Simulation summary

With DFT (r2SCAN), we obtain for the (10-17) surface plane of rhombohedral Ni2PtSi4 (R-3m) (no spin) a γ_surf of 1.65 J m-2.